{"formula": "triclinic C16H12BrNO2", "sg": "P-1", "xc": "r2SCAN+rVV10", "mean atoms-in-molecules (AIM) charge on C [e]": 0.18, "mean atoms-in-molecules (AIM) charge on H [e]": 0.06, "mean atoms-in-molecules (AIM) charge on O [e]": -1.19, "mean atoms-in-molecules (AIM) charge on N [e]": -1.29, "mean atoms-in-molecules (AIM) charge on Br [e]": 0.03}
{"formula": "rhombohedral U3ScRb4S8", "sg": "R-3m", "xc": "r2SCAN+rVV10", "mean atoms-in-molecules (AIM) charge on Rb [e]": 0.79, "mean atoms-in-molecules (AIM) charge on Sc [e]": 1.85, "mean atoms-in-molecules (AIM) charge on U [e]": 1.92, "mean atoms-in-molecules (AIM) charge on S [e]": -1.34}
{"formula": "orthorhombic BiIn6Ca", "sg": "Cmmm", "xc": "r²SCAN", "mean atoms-in-molecules (AIM) charge on Ca [e]": 1.34, "mean atoms-in-molecules (AIM) charge on In [e]": -0.14, "mean atoms-in-molecules (AIM) charge on Bi [e]": -0.51}
{"formula": "orthorhombic Ir3Co3Nb2", "sg": "Pmmm", "xc": "r²SCAN", "mean atoms-in-molecules (AIM) charge on Nb [e]": 1.47, "mean atoms-in-molecules (AIM) charge on Co [e]": -0.03, "mean atoms-in-molecules (AIM) charge on Ir [e]": -0.95}
{"formula": "monoclinic Al2CaSi3O10", "sg": "Cc", "xc": "r²SCAN", "mean atoms-in-molecules (AIM) charge on Ca [e]": 1.69, "mean atoms-in-molecules (AIM) charge on Al [e]": 2.58, "mean atoms-in-molecules (AIM) charge on Si [e]": 3.34, "mean atoms-in-molecules (AIM) charge on O [e]": -1.69}
{"formula": "cubic VCaCs2Cl6", "sg": "Fm-3m", "xc": "r2SCAN+U+rVV10", "mean atoms-in-molecules (AIM) charge on Cs [e]": 0.87, "mean atoms-in-molecules (AIM) charge on Ca [e]": 1.59, "mean atoms-in-molecules (AIM) charge on V [e]": 1.47, "mean atoms-in-molecules (AIM) charge on Cl [e]": -0.80}
{"formula": "monoclinic Cr2Ca3O8", "sg": "C2", "xc": "r2SCAN+U", "mean atoms-in-molecules (AIM) charge on Ca [e]": 1.64, "mean atoms-in-molecules (AIM) charge on Cr [e]": 2.09, "mean atoms-in-molecules (AIM) charge on O [e]": -1.14}
{"formula": "orthorhombic Pt2Sc7Se2", "sg": "Imm2", "xc": "r²SCAN", "mean atoms-in-molecules (AIM) charge on Sc [e]": 1.38, "mean atoms-in-molecules (AIM) charge on Pt [e]": -3.17, "mean atoms-in-molecules (AIM) charge on Se [e]": -1.67}